{"compound": "Hf2CoCu3Al2", "space_group": "P3m1", "system": "neutral Al-on-Cu antisite (next to 3 Al, 1 Co, 3 Cu and 4 Hf), 32-atom cell", "method": "optB88-vdW", "DOS within ~0.4 eV of EF [states/eV per atom]": 0.451}
{"compound": "BaPtAl₂", "space_group": "Cmcm", "method": "r2SCAN+SOC", "DOS within ~0.4 eV of EF [states/eV per atom]": 0.498}
{"compound": "LuB2C2", "space_group": "P4/mbm", "system": "N substituting for C, 25% N", "method": "SCAN", "DOS within ~0.4 eV of EF [states/eV per atom]": 0.166}
{"compound": "TaIr₂Cu", "space_group": "I4/mmm", "method": "r²SCAN", "DOS within ~0.4 eV of EF [states/eV per atom]": 0.518}
{"compound": "MnFeCoPd", "space_group": "P4mm", "system": "neutral Fe_Mn defect, 32-atom cell", "method": "r²SCAN", "DOS within ~0.4 eV of EF [states/eV per atom]": 0.656, "spin polarization around the Fermi energy [%]": -50.66, "cell spin magnetic moment [Bohr magnetons]": 66.98, "maximum atom-resolved spin moment [Bohr magnetons]": 3.565}
{"compound": "hP12-WB₂", "system": "Y_W defect, 6.25% Y", "method": "r2SCAN+SOC", "DOS within ~0.4 eV of EF [states/eV per atom]": 0.256}
{"compound": "CuCN₂", "space_group": "Cmcm", "system": "(1 0 0) surface, 4.5 Å film", "method": "GGA-PBEsol", "DOS within ~0.4 eV of EF [states/eV per atom]": 0.479}
{"compound": "Au₄Ag₇Sb", "space_group": "C2/m", "system": "neutral V_Ag defect (site 1 of 4), 36-atom cell", "method": "r²SCAN", "DOS within ~0.4 eV of EF [states/eV per atom]": 0.253}
{"compound": "Zr₆FeGa₂", "space_group": "P6̄2m", "system": "Ge_Ga defect, 1 in 6", "method": "r²SCAN", "DOS within ~0.4 eV of EF [states/eV per atom]": 0.986}
{"compound": "RhAuCu₂", "space_group": "P4/mmm", "method": "SG4", "DOS within ~0.4 eV of EF [states/eV per atom]": 0.961}
{"compound": "Sc₄AuZnGa₂", "space_group": "R3̄m", "system": "neutral Sc_Au defect, 32-atom cell", "method": "HSE", "DOS within ~0.4 eV of EF [states/eV per atom]": 0.611}
{"compound": "Cu₆Zn₅Ge", "space_group": "P2/m", "system": "neutral Nᵢ defect, 24-atom cell", "method": "GGA-PBEsol", "DOS within ~0.4 eV of EF [states/eV per atom]": 0.252}
{"compound": "Au₈Cu₄Bi", "space_group": "C2/m", "system": "Ni_Au defect (14-fold site), 1 in 16", "method": "r²SCAN", "DOS within ~0.4 eV of EF [states/eV per atom]": 0.370}
{"compound": "MgY₂Rh", "space_group": "P4/mmm", "system": "neutral V_Rh defect, 32-atom cell", "method": "optB88-vdW", "DOS within ~0.4 eV of EF [states/eV per atom]": 0.781}
{"compound": "Y₈As₄PSe₃", "space_group": "R3̄m", "system": "neutral Se_As defect (site 2 of 2), 32-atom cell", "method": "HSE", "DOS within ~0.4 eV of EF [states/eV per atom]": 0.274}
{"compound": "AuAg₄In₇", "space_group": "Amm2", "system": "neutral V_In defect (6-fold site), 24-atom cell", "method": "rev-vdW-DF2", "DOS within ~0.4 eV of EF [states/eV per atom]": 0.375}